HO2⁻-induced Si–O scission in Si(OH)F2-OSiH3 (a cluster mimicking SiO2) in aqueous medium via a pathway that preserves the reagent's O–O bond, 3 added explicit waters, c(etchant) = 1 mol/L, associative path instead of the lowest path located by ωB97M-V/SMD//B3LYP-D4 (remark: this method missed its lab check) -> Gibbs energy barrier at 25 °C (largest rise from the reactants or any minimum reached first) 85.8 kJ/mol
a Ga dangling bond (backed by three N) with added F near the interface of SiO2 on the polar faces of GaN, 0.6 Å into the GaN from interface 1, the Ga face, (0001), of GaN against SiO2 by HISS (remark: one site in one model; the site was built around H, so may be tight; a lower structure may be missing; not checked against measurements) -> binding energy (positive if bound) relative to a free F atom (charge 0 before and after) 5.47 eV, binding energy (positive if bound) relative to a free F atom (Fermi level at the VBM of GaN) 2.06 eV, binding energy (positive if bound) relative to a free F atom (Fermi level at mid-gap of GaN) 4.09 eV, binding energy (positive if bound) relative to a free F atom (Fermi level at the CBM of GaN) 5.47 eV
single gas-phase pair of neutral Ar and Ga atoms, lowest state found, referenced to the free atoms by scalar-relativistic r2SCAN (remark: not checked against measurements) -> interaction energy (0.5 Å apart) 1084.6 eV, interaction energy (0.6 Å apart) 585.8 eV, interaction energy (0.7 Å apart) 335.7 eV, interaction energy (0.8 Å apart) 207.3 eV, interaction energy (0.9 Å apart) 135.3 eV, interaction energy (1 Å apart) 90.75 eV
hydrogenated amorphous silicon nitride (SiN:H) with 20% H (modelled as Si44N62H26), one He atom, at one cell's lowest site, centred 2.11 Å from the nearest atom of the undisturbed glass, closest contact He to H 2.13 Å, at rest by r2SCAN+rVV10 (remark: the glass is a bond-switching model) -> harmonic wavenumber of the guest with the glass held still (highest mode) 260 cm-1, harmonic wavenumber of the guest with the glass held still (2nd highest mode) 170 cm-1, harmonic wavenumber of the guest with the glass held still (3rd highest mode) 110 cm-1
sapphire (Al2O3), Ni_Al center, defect charge +1, conc. 1E20 cm-3, w/o free-carrier scattering, directional avg. by r2SCAN + T-matrix and Boltzmann transport (remark: this method missed its lab check on dopants that give free carriers; the defect's scattering is probably a little low) -> reduction of the lattice thermal conductivity at 300 K 9.0 %, added thermal resistivity at 300 K 2.5 m K/kW
gaseous Ta(tBu)F4, name: (tert-butyl)tetrafluorotantalum by r2SCAN-D4//ωB97X-D3(BJ) (remark: not checked against measurements) -> vertical ionization energy 9.83 eV, adiabatic ionization energy 8.43 eV, vertical electron affinity 0.35 eV, adiabatic electron affinity 0.88 eV, anion vertical detachment energy 1.77 eV
CH3CH2CH2C adsorbed on Rh(211) by rev-vdW-DF2 -> net Bader charge on the adsorbate -0.30 e, work function change on adsorption (one adsorbate per 1.07 nm²) -0.54 eV, highest harmonic wavenumber of the adsorbate 3015 cm-1
Sc- and Nb-codoped o-HfO2 (Pca2₁), Sc at 6.25% and Nb at 6.25% of the cation sublattice, 0 GPa, one Hf28Sc2Nb2O64 quasirandom supercell, spatially uniform +P to −P switching, tetragonal pathway by DFT-r2SCAN (remark: the same calculation in r2SCAN+rVV10 missed its lab check; real films switch at far lower fields) -> intrinsic coercive field from the path's steepest slope (forward) 17.6 MV/cm, intrinsic coercive field from the path's steepest slope (backward) 18.2 MV/cm
gas-phase reaction MoOCl4 → MoCl4 + O by a collision-limit estimate on ωB97M-V//PBE0-D3(BJ) (remark: not checked against measurements; unsure, as CCSD(T) disagrees) -> log10 of an upper bound on the high-pressure rate constant in s⁻¹ (200 °C) -29.0, log10 of an upper bound on the high-pressure rate constant in s⁻¹ (300 °C) -20.9, log10 of an upper bound on the high-pressure rate constant in s⁻¹ (400 °C) -15.2
SiCl4* → SiCl3* + Cl* on Co(0001) by harmonic transition-state theory on r2SCAN+rVV10//rev-vdW-DF2 (remark: the same calculation in rev-vdW-DF2 missed its lab check on barriers; DFT didn't follow the whole path) -> log10 of the forward rate constant in s⁻¹ (200 °C) 8.2, log10 of the forward rate constant in s⁻¹ (300 °C) 9.0, log10 of the forward rate constant in s⁻¹ (400 °C) 9.6, log10 of the backward rate constant in s⁻¹ (300 °C, per site at unit coverages) -7.8, log10 of the reaction probability per collision from the gas (300 °C) -2.2
an isolated pair of neutral Al and Sr atoms, lowest electronic state found, head-on collision, by centre-of-mass energy by scalar-relativistic ωB97M-V (remark: not checked against measurements) -> distance of closest approach (at 1 eV) 2.434 Å, distance of closest approach (at 3 eV) 2.114 Å, distance of closest approach (at 10 eV) 1.697 Å, distance of closest approach (at 30 eV) 1.358 Å, distance of closest approach (at 100 eV) 1.024 Å, distance of closest approach (at 300 eV) 0.734 Å
Al3Sc (Pm-3m), free-standing 0.72 nm thick (110) film, 5 atomic layers, both faces Al-terminated, with 4.2 N atoms/nm² adsorbed in an ordered layer on the top face, 300 K, current along [1-10] by DFT-r2SCAN (remark: not checked against measurements) -> ballistic conductance per width (Fermi level shifted by -0.2 eV) 3.06 G₀/nm, ballistic conductance per width (Fermi level shifted by -0.1 eV) 3.64 G₀/nm, ballistic conductance per width (Fermi level shifted by +0.1 eV) 3.57 G₀/nm, ballistic conductance per width (Fermi level shifted by +0.2 eV) 3.27 G₀/nm